tetragonal ordered In$_{0.875}$Al$_{0.125}$As (I$\bar{4}$m2, No. 119), neutral vacancy on the In sublattice (site 1 of 3), 32-atom cell; DFT-PBEsol; computed gap between filled and empty levels 0.000 eV
trigonal ordered PdSe$_{0.75}$S$_{1.25}$ (P3m1, No. 156); vdW-DF3-opt1; density of states within about 0.4 eV of the Fermi level 0.365 states/eV per atom
tetragonal SnIn$_{2}$Rh$_{2}$(100) surface (P4/mbm, No. 127), 3.5 Å film; PBEsol+DMFT; largest lasting moment of a d shell in the paramagnet 0.068 μB; largest instantaneous moment of a d shell 1.136 μB; mass enhancement of the quasiparticles 1.091
tetragonal Al$_{5}$Ru (I4/mcm, No. 140); PBEsol+DMFT; largest lasting moment of a d shell in the paramagnet 0.046 μB; largest instantaneous moment of a d shell 1.353 μB
tetragonal CuNi$_{2}$Mn(100) surface (I4/mmm, No. 139), 3.6 Å film; DFT-PBEsol; work function 4.7 eV
rhombohedral ZnSc$_{4}$MgO$_{8}$ (R3m, No. 160), neutral vacancy on the Sc sublattice (6-fold site), 28-atom cell, from the pure elements; r²SCAN+D3(BJ)-ATM; defect formation energy 13.7 eV
trigonal Pt$_{2}$Ir(10$\bar{1}$0) surface (P$\bar{3}$m1, No. 164), 7.2 Å film; DFT-PBEsol (remark: doubtful); density of states within about 0.2 eV of the Fermi level 1.465 states/eV per atom
trigonal InAgSe$_{2}$ (P3m1, No. 156), Te dopant on a Se site (next to 3 Ag and 1 In), 1 in 18; DFT-r2SCAN; lattice constant a 4.333 Å; lattice constant c 7.063 Å; mean distance from the doped site to its 4 nearest neighbours 2.703 Å; change in volume per atom 1.155 %
La2CuGa4Al3 (C222); HISS; density of states within about 0.4 eV of the Fermi level 0.216 states/eV per atom
tetragonal GaAgMg$_{2}$Te$_{4}$ (I$\bar{4}$2m, No. 121), Al dopant on a Ga site, 1 in 4; DFT-PBEsol; computed widest gap near the Fermi level 1.251 eV; computed gap between filled and empty levels 1.251 eV
rhombohedral Zr$_{3}$HfSe$_{4}$H$_{8}$ (R3m, No. 160); DFT-HSE06; energy of mixing from HfSeH2 and ZrSeH2 in the R3m structure -0.434 meV/atom
monoclinic BaSb$_{3}$ (C2/m, No. 12), Bi dopant on a Sb site (3-fold site), 1 in 24; DFT-r2SCAN; substitution energy 0.1 eV